Calculated properties

Q: What does r²SCAN+rVV10 give for SrCdGeCl6 [P42nm]?
A: The calculated Eg is 3.48 eV.